{"compound": "In2Te3 (indium(III) telluride)", "space_group": "P3m1", "method": "r²SCAN+D3(BJ)", "calculated energy band gap [eV]": 0.00, "measured": "In2Te3 (sphalerite, F-43m): band gap 1.04 eV"}
{"compound": "BeCu2SnSe4", "space_group": "Aem2", "method": "DFT-HSE06", "calculated energy band gap [eV]": 0.00}
{"compound": "Ge2TeSe", "space_group": "P4/mmm", "system": "-1% uniaxial strain along [110]", "method": "SCAN+rVV10", "cell volume per atom [Å3/atom]": 23.7}
{"compound": "ordered Ba0.5Ca0.5Cu2O3", "space_group": "P2_1/m", "method": "DFT-r2SCAN", "cell volume per atom [Å3/atom]": 14.1}
{"compound": "SrMoO3", "space_group": "Imma", "system": "+1.6% biaxial strain in the (001) plane", "method": "PET-OMAD-S (machine-learned potential)", "cell volume per atom [Å3/atom]": 12.5}
{"compound": "In2MnZnF6", "space_group": "Fm-3m", "method": "DFT-PBEsol", "remark": "without LO-TO splitting", "ω_max(Γ) [cm-1]": 460}
{"compound": "SeS", "space_group": "P1", "system": "+3% biaxial strain in the (001) plane", "method": "HSE06+D3", "c-axis length [Å]": 9.205, "mass density [g/cm^3]": 3.005, "nearest-neighbor distance averaged over all atoms [Å]": 2.143, "shortest center-to-vertex distance in the S coordination polyhedron [Å]": 2.031, "first-shell S bond distance (max.) [Å]": 2.205, "strain component in the direction normal to (001) [%]": -0.323, "measured": "unstrained SeS (phase not stated): density 3.056 g/cm³ (273 K)"}
{"compound": "Sr3Sb2O8", "space_group": "R-3m", "method": "evGW@r²SCAN", "remark": "doubtful: the differences between the cells may be largely numerical noise or rounding", "calculated direct band gap [eV]": 5.677}
{"compound": "CoCu2Al4", "space_group": "Cmmm", "method": "DFT-HSE06", "calculated energy band gap [eV]": 0.00}
{"compound": "Ge2Te", "space_group": "Cmcm", "method": "r²SCAN+rVV10", "mass density [g/cm^3]": 5.438, "nearest-neighbor distance averaged over all atoms [Å]": 2.512, "cell parameter a [Å]": 4.127, "c-axis length [Å]": 3.966, "⟨d⟩ from the Ge site to its 4 NNs [Å]": 2.504}
{"compound": "ordered Ga0.125Al0.875P0.25As0.75", "space_group": "Pm", "system": "+1% biaxial strain in the (100) plane", "method": "GLLB-SC", "harmonic mean of the directional hole effective masses [mₑ]": 0.331}
{"compound": "Ba2CeSnO6", "space_group": "Fm-3m", "method": "AM05+U", "remark": "doubtful", "harmonic mean of the directional hole effective masses [mₑ]": 1.580}
{"compound": "WIr8", "space_group": "I4/mmm", "method": "PET-OMat-S (machine-learned potential)", "elastic constant C44 [GPa]": 251.6, "ν (Hill average)": 0.242, "polycrystalline longitudinal sound velocity [km/s]": 5.250, "polycrystalline shear wave velocity [km/s]": 3.064, "Debye temperature from elastic wave velocities [K]": 413.2}
{"compound": "SrHfPb2O6", "space_group": "F-43m", "system": "on the lattice of CaHfPb2O6", "method": "DFT-PBEsol", "strong-absorption onset (α = 10 μm⁻¹) [eV]": 3.568, "reflectance at 589 nm [%]": 19.21, "refractive index at 589 nm": 2.560, "extinction coefficient at 589 nm": 0.000, "refractive index at 193 nm": 2.087, "extinction coefficient at 193 nm": 1.243}
{"compound": "NiRh2S4", "space_group": "Fd-3m", "method": "WC", "calculated energy band gap [eV]": 0.00}
{"compound": "Pb3S2Te", "space_group": "P-3m1", "system": "P3m1 order with 33% unlike pairs", "method": "DFT-HSE06", "mass density [g/cm^3]": 7.761, "nearest-neighbor distance averaged over all atoms [Å]": 3.038, "cell parameter a [Å]": 4.344, "c-axis length [Å]": 21.30}